Calculated properties

compound  space group  system  theory  remark  defect formation energy [eV]
Mo4SSe3Te4  P1, triclinic  neutral molybdenum monovacancy (V_{Mo}) (next to 2 S, 2 Se and 2 Te), 24-atom cell, μi = μi(pure element)  rVV10  doubtful: it relaxed to a cell whose proportions differ from the given one's by over 8%  3.58
CdZn5SeTe5  P3m1, trigonal  neutral interstitial copper (Cu_{i}), 36-atom cell, μi = μi(pure element)  LDA  doubtful: it includes the strain energy of another functional's geometry  2.10
rock-salt PbPo  -  neutral interstitial oxygen (O_{i}), 32-atom cell, Po-rich growth conditions  HSE06  doubtful: it includes the strain energy of another functional's geometry  0.45
ZnIn2GeO6  R3, rhombohedral  neutral interstitial copper (Cu_{i}), 40-atom cell, μi = μi(pure element)  MACE-MPA-0 (machine-learned potential)  -  2.89